Crystal, System, Method, Remark, Position of the +1/0 level above the valence-band top of orthorhombic HfO₂ [eV], Position of the 0/-1 level above the valence-band top of orthorhombic HfO₂ [eV], Position of the -1/-2 level above the valence-band top of orthorhombic HfO₂ [eV]
V_O near the interface of orthorhombic HfO₂ with its (100) face on amorphous SiO₂, "at a depth of 3.0 Å inside the orthorhombic HfO₂, measured from interface 2, with 4 Hf nearest neighbours", TASK, one site in one model; a metastable level in HSE06; the same calculation in HSE06 missed its lab check, 3.67, 5.05, 4.73